Computed values

Within r²SCAN-D4//ωB97X-D3(BJ), gaseous HfH2F2 (name: difluorodihydridohafnium) (remark: not checked against measurements) is found to have a vertical ionization energy of 11.03 eV, an adiabatic IE with rearrangement upon ionization of 9.20 eV, a VEA of 0.31 eV, an AEA of 0.40 eV and a first VDE of the corresponding monoanion of 1.14 eV.

An O atom (bonded to 3 Ga; 2.74 Å from the defect) at interstitial H (charge +1; as a hydroxyl; nearest metals Ga at 2.3 Å, In at 2.5 Å, In at 2.8 Å, In at 3.1 Å and Zn at 3.2 Å) in a-InGaZnO₄ cooled at a rate of 3 × 10¹² K/s was studied in LAK on r²SCAN geometries (remark: such values missed their lab check; a learned potential made the glass), where its ¹⁷O NMR quadrupolar coupling parameter C_Q equals 5.00 MHz.

Within RPBE + defect scattering theory, a Zn_Co center in CoSi₂ (space group Fm-3m, no. 225) (remark: not checked against measurements) is found to have a specific residual resistivity (dilute limit) of 2.83 μΩ cm per at.%.

Within RPBE, substitutional Ti on the Si site at the coherent C54 TiSi₂(001)/O-terminated α-quartz SiO₂(0001) interface (one antisite atom per 0.59 nm², matched at 1:1 surface cells, rotated by 0.1°, SiO₂ strained by -2.9% and -3.4%, with a the shortest axis and c the longest) (remark: the same calculation in r2SCAN missed its lab check; an idealized interface, with no sites tried inside the SiO2; the conductor would break within itself first; the fracture surfaces are metastable; the bare oxygen-rich face may have a lower form) is found to have a Rice–Wang ΔW_sep per antisite atom, antisite on the TiSi₂ fracture surface (negative = embrittling) of 0.91 eV.

the reaction NH2* → NH* + H* on Si-terminated tetragonal WSi2(112) was studied in RPBE//rev-vdW-DF2 (remark: not checked against measurements), where its ΔEr (each adsorbed species calculated separately) equals 0.16 eV.

Within r²SCAN-D4//ωB97X-D3(BJ), the process SnH₂Cl(g) + e⁻ → SnHCl(g) + H⁺(g) + 2e⁻ (remark: not checked against measurements) is found to have a thermodynamic threshold (T = 0 K) of 15.29 eV.

Within ωB97M-V//r²SCAN+rVV10, GaEt3 adsorbed on hydroxylated bixbyite In2O3(111), with 3.4 bridging OH per nm² (coverage 0.56 × 10¹⁴ cm⁻², molecular state) (remark: not checked against measurements; at best metastable, as a reacted form is lower in r2SCAN+rVV10) is found to have a binding energy to the surface (negative if bound) of -1.68 eV.

Within r²SCAN+rVV10 with HSE06 band edges, a Mgᵢ center in 2H-MoTe₂ (chemical potentials referenced to the elemental phases) (remark: a lower state may be missing; not checked against measurements) is found to have a formation energy with the Fermi level at midgap of 0.41 eV and a defect charge state q (EF at midgap) of 2 e.

Within B2GP-PLYP-D3(BJ)//ωB97X-D3(BJ), dissociative electron attachment to gas-phase WOF yielding WO⁻ + F (remark: not checked against measurements) is found to have a thermodynamic threshold (T = 0 K) of 4.96 eV.

Within HSE06-D3//r²SCAN+rVV10, AlCl3 adsorbed on zinc-blende ZnS(110), with one H2S for each top Zn, a third of them split into SH and H (coverage 0.82 × 10¹⁴ cm⁻², molecular state) (remark: not checked against measurements) is found to have an Ead referenced to 0.5 Al₂Cl₆ of -1.06 eV.

Within HSE06 on r²SCAN+rVV10 geometries, Ca-doped rutile TiO₂ with 2 Ca replacing Ti and 2 O vacancies per 8 formula units (lowest arrangement found, stress-free, space group Ima2) (remark: not checked against measurements; the rutile cell is probably only metastable; the rutile cell is partly reconstructed) is found to have a calculated electronic band gap of 4.24 eV.

Within ωB97M-V//ωB97X-D3(BJ), the gas-phase silylation reaction Rh(CH₂CHCH₂)(CO)₂ + Si₂H₆ → Rh(SiH₃)(CO)₂ + SiH₃CH₂CHCH₂ is found to have an Eckart transmission coefficient for the highest-energy transition state at 100 °C of 1, an Eckart transmission coefficient for the highest-energy transition state at 200 °C of 1, an Eckart transmission coefficient for the highest-energy transition state at 300 °C of 1 and an Eckart transmission coefficient for the highest-energy transition state at 400 °C of 1.

Within rev-vdW-DF2//r²SCAN+rVV10, XeF₂ on F- and NH-terminated β-Si₃N₄(0001) (6.0 and 6.0 per nm², respectively) (coverage 0.67 per nm², reacted: split into Xe (unbound) and 2 × F (on Si), 2 Xe-F bonds opened) (remark: not checked against measurements; other products may be lower) is found to have a reactive adsorption energy E_ads vs. gas-phase adsorbate (more negative = stronger binding) of -0.55 eV.

An Al atom (in CH3Al; bonded to C, and to 3 O of the surface) of reacted AlMe3 (split into CH3Al (on O) and 2 × CH3 (on Al)) on clean α-Al₂O₃(0001) (at a coverage of 0.73/nm²) was studied in r²SCAN ΔSCF on r²SCAN+rVV10 geometries (remark: its lab check passed, but had no case like this; its calibration, in a metal, may not carry over; other products may be lower), where its binding energy Eb of the aluminum 2p3/2 level with respect to the vacuum level of the surface without adsorbates (calibrated to one measured line) equals 78.87 eV.

The reaction HF(g) → HF(surface, split or whole) on reorganized amorphous HfO₂ surface with fluorine after HF adsorption to a coverage of 1.7 nm⁻² (1.20 nm² surface cell) was studied in HSE06//r²SCAN+rVV10 (remark: not checked against measurements; a rebuilt layer, which a real surface needn't reach; one patch of a glass that a learned potential made), where its cumulative average reaction energy up to this coverage, starting from zero equals -1.06 eV and its ΔEr averaged over the coverage interval starting at 0.8 nm⁻² and ending at this coverage equals -1.20 eV.

Within rev-vdW-DF2//r²SCAN+rVV10, EtSH adsorbed on Si0.5Ge0.5(100)-(2×1), with one Cl on each dimer atom (coverage 0.82 × 10¹⁴ cm⁻², molecular state) (remark: not checked against measurements; one random arrangement of the alloy) is found to have a binding energy to the surface (negative if bound) of -0.22 eV.